Simulation summary

Task: estimate the PBEsol+DMFT result for pyrochlore Lu2V2O7 (pressurized to 4 GPa).
Answer: largest lasting moment of a d shell in the paramagnet 0.984 μB and largest instantaneous moment of a d shell 1.524 μB

Task: estimate the DFT (r2SCAN) result for ordered Mg0.5Zn0.5Se (Pmn21, No. 31).
Answer: energy relative to the I-42d order -0.124 meV/atom

Task: estimate the DFT-PBEsol result for Na3MoO4 (I-42m, No. 121).
Answer: largest spin moment on one atom 0.596 μB

Q: What does DFT-PBEsol give for Mg4Zn3O7 (R-3m) (R-3m order with 29% unlike pairs)?
A: The formation energy is -2.21 eV/atom.